{"formula": "AuAlTe2", "sg": "I-42d", "xc": "r2SCAN", "direction-averaged hole mass mh (harmonic mean) [mₑ]": 0.175}
{"formula": "HfTaW4", "sg": "Cmmm, no. 65", "xc": "r2SCAN", "formation enthalpy [eV atom⁻¹]": -0.03}
{"formula": "Ba2SrRuSe6", "sg": "R-3, no. 148", "xc": "AM05", "calculated Eg [eV]": 0.00}
{"formula": "Li2Pb2Se3", "sg": "C2/m, no. 12", "xc": "TM", "remark": "doubtful: the cell isn't fully relaxed", "mean atomic volume [Å3/atom]": 24.2}
{"formula": "PtGe2", "sg": "Pnnm, no. 58", "case": "(001) biaxial strain, ε = -1%", "xc": "r2SCAN", "longest Ge–X distance (X = first-shell neighbor) [angstrom]": 2.531, "εzz (z normal to the (001) plane) [%]": 1.984}
{"formula": "AuPbAs", "sg": "P3m1, no. 156", "case": "same cell size and shape as AuSnAs", "xc": "r2SCAN", "remark": "without LO-TO splitting", "highest-frequency Γ mode without LO–TO splitting [1/cm]": 166}
{"formula": "Na2CdZrO4", "sg": "I-4, no. 82", "xc": "LAK", "remark": "doubtful: it includes the strain energy of another functional's geometry", "formation enthalpy [eV atom⁻¹]": -2.39}
{"formula": "Pb2NH", "sg": "P-3m1, no. 164", "xc": "r²SCAN+D3(BJ)", "mean atomic volume [Å3/atom]": 17.3}
{"formula": "Sc2Zr2Cd", "sg": "I4/mmm, no. 139", "xc": "rev-vdW-DF2", "N(E) within ~0.2 eV of EF [states/eV per atom]": 0.991}
{"formula": "LuLaC2", "sg": "R-3m, no. 166", "case": "same cell size and shape as LuLaO2", "xc": "WC", "remark": "doubtful", "mean carrier speed at the Fermi energy [10⁵ m/s]": 2.528}
{"formula": "CoPt3Al4", "sg": "R3", "case": "at 1.5 GPa", "xc": "PBEsol", "remark": "without LO-TO splitting", "highest-frequency Γ mode without LO–TO splitting [1/cm]": 378}
{"formula": "ScTiRh", "sg": "P-62m, no. 189", "xc": "r²SCAN+SOC", "mean atomic volume [Å3/atom]": 18.0}
{"formula": "Ga2AlN2P", "sg": "P3m1, no. 156", "xc": "MACE-MPA-0 (machine-learned potential)", "remark": "without LO-TO splitting", "highest-frequency Γ mode without LO–TO splitting [1/cm]": 586}
{"formula": "ScSeF", "sg": "P4/nmm, no. 129", "xc": "PBEsol", "electron effective mass [mₑ]": 0.47}
{"formula": "RuCuAl2", "sg": "Fm-3m", "xc": "r2SCAN", "bulk resistivity at room temperature [μΩ cm]": 10.2}
{"formula": "ScInSb2Te6", "sg": "Imm2", "xc": "optB86b-vdW", "remark": "doubtful", "N(E) within ~0.2 eV of EF [states/eV per atom]": 0.380}
{"formula": "Na2HgCl4", "sg": "Cmmm, no. 65", "xc": "PET-OMAD-S+D3(BJ) (machine-learned potential)", "G_VRH [GPa]": 10.51, "Hill-averaged Young's modulus [GPa]": 26.52, "max. Γ phonon freq. (computed cell) [1/cm]": 220.6, "ν_VRH": 0.262, "polycrystalline longitudinal sound velocity [km/s]": 2.883, "vt (polycrystal) [km/s]": 1.636}
{"formula": "Ti2TaMo3", "sg": "P3m1", "xc": "LDA", "N(E) within ~0.2 eV of EF [states/eV per atom]": 1.176}
{"formula": "LiSc3Pd4", "sg": "Im-3m, no. 229", "xc": "PBEsol", "polycrystalline longitudinal sound velocity [km/s]": 4.587, "vt (polycrystal) [km/s]": 2.021, "Debye temperature from elastic wave velocities [K]": 266.8}
{"formula": "KLiO", "sg": "Cmce, no. 64", "xc": "HSE06", "mean atomic volume [Å3/atom]": 14.7}
{"formula": "Al2Ga2P2AsSb", "sg": "Pmm2, no. 25", "xc": "PBEsol+D3(BJ)-ATM+SOC", "remark": "doubtful", "direction-averaged hole mass mh (harmonic mean) [mₑ]": 0.210}
{"formula": "Ca2ZnNi2", "sg": "Immm", "xc": "HSE06", "minimum optical phonon frequency ω_min at the Γ point (imaginary modes negative) [1/cm]": 94.30}
{"formula": "Ti3TaN", "sg": "Pm-3m", "xc": "PBEsol", "remark": "without LO-TO splitting", "highest-frequency Γ mode without LO–TO splitting [1/cm]": 603}
{"formula": "CaAu2GaGe", "sg": "I4mm, no. 107", "xc": "HSE06", "calculated Eg [eV]": 0.00}
{"formula": "In2Ga2PAs3", "sg": "P3m1, no. 156", "case": "uniaxially strained by +3.6% along [0001]", "xc": "vdW-DF3-opt2", "remark": "without LO-TO splitting", "highest-frequency Γ mode without LO–TO splitting [1/cm]": 296}
{"formula": "CaYGaSi", "sg": "Amm2, no. 38", "xc": "vdW-DF", "mean atomic volume [Å3/atom]": 24.6}
{"formula": "InO", "sg": "I4/mmm, no. 139", "xc": "r2SCAN", "remark": "without LO-TO splitting", "highest-frequency Γ mode without LO–TO splitting [1/cm]": 529}
{"formula": "NaInS2", "sg": "P-3m1, no. 164", "xc": "TASK", "calculated minimum direct band gap [eV]": 3.466}
{"formula": "TaNb3Se2", "sg": "P4mm, no. 99", "xc": "HSE06+D3(BJ)", "formation enthalpy [eV atom⁻¹]": -0.67}
{"formula": "Sn2O3", "sg": "C2/m, no. 12", "case": "(001) biaxial strain, ε = +2%", "xc": "r²SCAN+D3(BJ)", "strain energy Es [meV per atom]": 4.670, "mean in-plane normal stress in the tension-positive convention [GPa]": 2.279}
{"formula": "InSnAs", "sg": "F-43m, no. 216", "xc": "PBEsol", "remark": "doubtful; without LO-TO splitting", "highest-frequency Γ mode without LO–TO splitting [1/cm]": 93}
{"formula": "ScZrRuCo", "sg": "F-43m, no. 216", "xc": "r2SCAN", "remark": "doubtful: a missing or small moment may come from starting with too little spin, or none; without LO-TO splitting", "highest-frequency Γ mode without LO–TO splitting [1/cm]": 259}